Q: What does r2SCAN + spin-orbit coupling give for electrons in MgB4 (Pnma) (remark: The undoped crystal's own electrons and holes change the coefficient by 10 μV/K or more up to 10¹⁹ per cm³ at 600 K and up to 10¹⁹ at 900 K, and the second set's often at heavier doping and lower temperature too. Those values, of which some even have their sign reversed, hang on the gap, and on giving electrons and holes the same relaxation time. r2SCAN usually makes a gap too narrow. HSE06 gives these bands a gap of 0.67 eV)?
A: The S (900 K, doping 1e+18 cm⁻³) is 1 μV K⁻¹, the S (900 K, doping 1e+19 cm⁻³) is -237 μV K⁻¹, the S (900 K, doping 1e+20 cm⁻³) is -295 μV K⁻¹ and the S (900 K, doping 1e+21 cm⁻³) is -117 μV K⁻¹.

Task: estimate the HSE06 + spin-orbit coupling result for electron carriers in Ag2SeSiTe2 (No. 36).
Answer: S (900 K, doping 1e+18 cm⁻³) -504 μV K⁻¹, S (900 K, doping 1e+19 cm⁻³) -321 μV K⁻¹, S (900 K, doping 1e+20 cm⁻³) -186 μV K⁻¹ and S (900 K, doping 1e+21 cm⁻³) -91 μV K⁻¹

Task: estimate the r2SCAN + spin-orbit coupling result for valence-band holes in KSb2 (No. 12) (remark: The undoped crystal's own electrons and holes change the coefficient by 10 μV/K or more up to 10¹⁹ per cm³ at 600 K and up to 10²⁰ at 900 K, and the second set's often at heavier doping and lower temperature too. Those values, of which some even have their sign reversed, hang on the gap, and on giving electrons and holes the same relaxation time. r2SCAN usually makes a gap too narrow. HSE06 gives these bands a gap of 0.64 eV).
Answer: S (900 K, doping 1e+18 cm⁻³) -114 μV K⁻¹, S (900 K, doping 1e+19 cm⁻³) 94 μV K⁻¹, S (900 K, doping 1e+20 cm⁻³) 291 μV K⁻¹ and S (900 K, doping 1e+21 cm⁻³) 104 μV K⁻¹

Task: estimate the r2SCAN + spin-orbit coupling result for electrons in Ba3In2O6 (I4/mmm).
Answer: S (900 K, doping 1e+18 cm⁻³) -534 μV K⁻¹, S (900 K, doping 1e+19 cm⁻³) -338 μV K⁻¹ and S (900 K, doping 1e+20 cm⁻³) -157 μV K⁻¹

Q: What does r2SCAN + spin-orbit coupling give for electrons in Sr3ZnO4 (Cmmm)?
A: The S (900 K, doping 1e+18 cm⁻³) is -502 μV K⁻¹, the S (900 K, doping 1e+19 cm⁻³) is -306 μV K⁻¹ and the S (900 K, doping 1e+20 cm⁻³) is -132 μV K⁻¹.

Task: estimate the r2SCAN + spin-orbit coupling result for electron carriers in GeHf3O8 (No. 215).
Answer: S (900 K, doping 1e+18 cm⁻³) -762 μV K⁻¹, S (900 K, doping 1e+19 cm⁻³) -564 μV K⁻¹, S (900 K, doping 1e+20 cm⁻³) -367 μV K⁻¹ and S (900 K, doping 1e+21 cm⁻³) -179 μV K⁻¹

Q: What does r2SCAN + spin-orbit coupling give for valence-band holes in Ag2S6Sc2Zr (No. 162) (remark: The undoped crystal's own electrons and holes change the coefficient by 10 μV/K or more up to 10¹⁸ per cm³ at 900 K, and the second set's often at heavier doping and lower temperature too. Those values hang on the gap, and on giving electrons and holes the same relaxation time. r2SCAN usually makes a gap too narrow. HSE06 gives these bands a gap of 1.69 eV)?
A: The S (900 K, doping 1e+18 cm⁻³) is 642 μV K⁻¹, the S (900 K, doping 1e+19 cm⁻³) is 534 μV K⁻¹, the S (900 K, doping 1e+20 cm⁻³) is 337 μV K⁻¹ and the S (900 K, doping 1e+21 cm⁻³) is 146 μV K⁻¹.

Q: What does r2SCAN + spin-orbit coupling give for electrons in Ag2Ga2GeO6 (C2/m)?
A: The S (900 K, doping 1e+18 cm⁻³) is -525 μV K⁻¹, the S (900 K, doping 1e+19 cm⁻³) is -329 μV K⁻¹ and the S (900 K, doping 1e+20 cm⁻³) is -150 μV K⁻¹.

Q: What does HSE06 + spin-orbit coupling give for electrons in 1T-ZrTe2 (P-3m1)?
A: The S (900 K, doping 1e+18 cm⁻³) is -35 μV K⁻¹, the S (900 K, doping 1e+19 cm⁻³) is -36 μV K⁻¹, the S (900 K, doping 1e+20 cm⁻³) is -40 μV K⁻¹ and the S (900 K, doping 1e+21 cm⁻³) is -59 μV K⁻¹.

Task: estimate the r2SCAN + spin-orbit coupling result for electrons in Lu2O3 (R-3c).
Answer: S (900 K, doping 1e+18 cm⁻³) -526 μV K⁻¹, S (900 K, doping 1e+19 cm⁻³) -330 μV K⁻¹ and S (900 K, doping 1e+20 cm⁻³) -150 μV K⁻¹

Q: What does r2SCAN + spin-orbit coupling give for electron carriers in In2STe2 (No. 12)?
A: The S (900 K, doping 1e+18 cm⁻³) is -632 μV K⁻¹, the S (900 K, doping 1e+19 cm⁻³) is -435 μV K⁻¹, the S (900 K, doping 1e+20 cm⁻³) is -247 μV K⁻¹ and the S (900 K, doping 1e+21 cm⁻³) is -101 μV K⁻¹.

Q: What does r2SCAN + spin-orbit coupling give for valence-band holes in Ba3N2OZn (No. 123) (remark: The undoped crystal's own electrons and holes change the coefficient by 10 μV/K or more up to 10¹⁸ per cm³ at 600 K and up to 10¹⁹ at 900 K, and the second set's often at heavier doping and lower temperature too. Those values, of which some even have their sign reversed, hang on the gap, and on giving electrons and holes the same relaxation time. r2SCAN usually makes a gap too narrow. HSE06 gives these bands a gap of 1.21 eV)?
A: The S (900 K, doping 1e+18 cm⁻³) is -93 μV K⁻¹, the S (900 K, doping 1e+19 cm⁻³) is 268 μV K⁻¹, the S (900 K, doping 1e+20 cm⁻³) is 375 μV K⁻¹ and the S (900 K, doping 1e+21 cm⁻³) is 197 μV K⁻¹.

Q: What does r2SCAN + spin-orbit coupling give for electrons in MgZnSe2 (R3m)?
A: The S (900 K, doping 1e+18 cm⁻³) is -409 μV K⁻¹, the S (900 K, doping 1e+19 cm⁻³) is -219 μV K⁻¹ and the S (900 K, doping 1e+20 cm⁻³) is -78 μV K⁻¹.

Q: What does r2SCAN + spin-orbit coupling give for electron carriers in ordered Mg0.25Hg0.25Zn0.5Se (No. 121)?
A: The S (900 K, doping 1e+18 cm⁻³) is -389 μV K⁻¹, the S (900 K, doping 1e+19 cm⁻³) is -202 μV K⁻¹ and the S (900 K, doping 1e+20 cm⁻³) is -71 μV K⁻¹.

Task: estimate the r2SCAN + spin-orbit coupling result for valence-band holes in BLaS3 (No. 33).
Answer: S (900 K, doping 1e+18 cm⁻³) 819 μV K⁻¹, S (900 K, doping 1e+19 cm⁻³) 621 μV K⁻¹, S (900 K, doping 1e+20 cm⁻³) 422 μV K⁻¹ and S (900 K, doping 1e+21 cm⁻³) 223 μV K⁻¹

Task: estimate the HSE06 + spin-orbit coupling result for electron carriers in tantalum tetratelluride (TaTe4) (No. 124).
Answer: S (900 K, doping 1e+18 cm⁻³) -11 μV K⁻¹, S (900 K, doping 1e+19 cm⁻³) -10 μV K⁻¹, S (900 K, doping 1e+20 cm⁻³) -10 μV K⁻¹ and S (900 K, doping 1e+21 cm⁻³) -6 μV K⁻¹

Task: estimate the r2SCAN + spin-orbit coupling result for electron carriers in B1 zinc selenide (remark: The undoped crystal's own electrons and holes change the coefficient by 10 μV/K or more up to 10²⁰ per cm³ at 300 K, up to 10²⁰ at 600 K and up to 10²¹ at 900 K, and the second set's often at heavier doping and lower temperature too. Those values, of which some even have their sign reversed, hang on the overlap, and on giving electrons and holes the same relaxation time. r2SCAN can close a real gap. HSE06 gives these bands no gap).
Answer: S (900 K, doping 1e+18 cm⁻³) 46 μV K⁻¹, S (900 K, doping 1e+19 cm⁻³) 45 μV K⁻¹, S (900 K, doping 1e+20 cm⁻³) 41 μV K⁻¹ and S (900 K, doping 1e+21 cm⁻³) -16 μV K⁻¹

Q: What does r2SCAN + spin-orbit coupling give for valence-band holes in antiperovskite rubidium auride oxide (No. 221) (remark: The undoped crystal's own electrons and holes change the coefficient by 10 μV/K or more up to 10¹⁹ per cm³ at 300 K, up to 10²⁰ at 600 K and up to 10²¹ at 900 K, and the second set's often at heavier doping and lower temperature too. Those values, of which some even have their sign reversed, hang on the gap, and on giving electrons and holes the same relaxation time. r2SCAN usually makes a gap too narrow. HSE06 gives these bands a gap of 0.94 eV)?
A: The S (900 K, doping 1e+18 cm⁻³) is -73 μV K⁻¹, the S (900 K, doping 1e+19 cm⁻³) is -67 μV K⁻¹, the S (900 K, doping 1e+20 cm⁻³) is 6 μV K⁻¹ and the S (900 K, doping 1e+21 cm⁻³) is 222 μV K⁻¹.

Q: What does HSE06 + spin-orbit coupling give for electron carriers in C5Ca4Ni3 (No. 12)?
A: The S (900 K, doping 1e+18 cm⁻³) is -16 μV K⁻¹, the S (900 K, doping 1e+19 cm⁻³) is -16 μV K⁻¹, the S (900 K, doping 1e+20 cm⁻³) is -18 μV K⁻¹ and the S (900 K, doping 1e+21 cm⁻³) is -34 μV K⁻¹.

Q: What does HSE06 + spin-orbit coupling give for electron carriers in As2Ca3P (No. 189)?
A: The S (900 K, doping 1e+18 cm⁻³) is -245 μV K⁻¹, the S (900 K, doping 1e+19 cm⁻³) is -328 μV K⁻¹, the S (900 K, doping 1e+20 cm⁻³) is -226 μV K⁻¹ and the S (900 K, doping 1e+21 cm⁻³) is -70 μV K⁻¹.

Task: estimate the r2SCAN + spin-orbit coupling result for valence-band holes in thorium(IV) phosphide (Th3P4) (No. 220) (remark: The undoped crystal's own electrons and holes change the coefficient by 10 μV/K or more up to 10¹⁹ per cm³ at 600 K and up to 10²⁰ at 900 K, and the second set's often at heavier doping and lower temperature too. Those values, of which some even have their sign reversed, hang on the gap, and on giving electrons and holes the same relaxation time. r2SCAN usually makes a gap too narrow. HSE06 gives these bands a gap of 0.55 eV).
Answer: S (900 K, doping 1e+18 cm⁻³) -58 μV K⁻¹, S (900 K, doping 1e+19 cm⁻³) 53 μV K⁻¹, S (900 K, doping 1e+20 cm⁻³) 337 μV K⁻¹ and S (900 K, doping 1e+21 cm⁻³) 184 μV K⁻¹

Q: What does HSE06 + spin-orbit coupling give for valence-band holes in Ca4Hf4O11 (No. 6)?
A: The S (900 K, doping 1e+18 cm⁻³) is 609 μV K⁻¹, the S (900 K, doping 1e+19 cm⁻³) is 412 μV K⁻¹, the S (900 K, doping 1e+20 cm⁻³) is 225 μV K⁻¹ and the S (900 K, doping 1e+21 cm⁻³) is 89 μV K⁻¹.

Task: estimate the HSE06 + spin-orbit coupling result for electrons in Sr5OS4 (I4).
Answer: S (900 K, doping 1e+18 cm⁻³) -648 μV K⁻¹, S (900 K, doping 1e+19 cm⁻³) -450 μV K⁻¹, S (900 K, doping 1e+20 cm⁻³) -256 μV K⁻¹ and S (900 K, doping 1e+21 cm⁻³) -87 μV K⁻¹

Q: What does HSE06 + spin-orbit coupling give for electrons in Ba2Cd2As3 (C2/m)?
A: The S (900 K, doping 1e+18 cm⁻³) is -188 μV K⁻¹, the S (900 K, doping 1e+19 cm⁻³) is -349 μV K⁻¹, the S (900 K, doping 1e+20 cm⁻³) is -176 μV K⁻¹ and the S (900 K, doping 1e+21 cm⁻³) is -42 μV K⁻¹.